monoclinic Ca₂Ge₃O₈ (space group C2/m), (100) surface plane, Ca-terminated, with 4 O beneath, from the bulk band edges by r²SCAN => CBM depth below vacuum -0.47 eV
orthorhombic K₂ZnCl₄ (space group Pna2₁), (010) surface plane, K-terminated, with 2 Cl beneath, from the bulk band edges by HSE => CBM depth below vacuum 1.29 eV
Ba2Al2S5 (space group C2/c), (010) surface, ending in S over 2 S, from the bulk band edges by r2SCAN+rVV10 => CBM depth below vacuum 2.33 eV
monoclinic RuAsTe (space group P2₁/c), (100) surface plane, Te-terminated, with Ru beneath, from the bulk band edges by r²SCAN => CBM depth below vacuum 4.06 eV
BiSeBr (space group Pnma), (001) surface, ending in Br over Bi, from the bulk band edges by r2SCAN+rVV10 => CBM depth below vacuum 4.84 eV
BaYAgSe3 (space group Cmcm), (001) surface, ending in half a plane of BaAgSe over Se, from the bulk band edges by HSE => CBM depth below vacuum 2.85 eV
rhombohedral CoTiO₃ (space group R3̄), (0001) surface plane, Co-terminated, with 3 O beneath, from the bulk band edges by r2SCAN+U => CBM depth below vacuum 2.53 eV
Y2(CN2)3 (space group R-3c), (01-12) surface, ending in N over C, from the bulk band edges by r²SCAN => CBM depth below vacuum 2.15 eV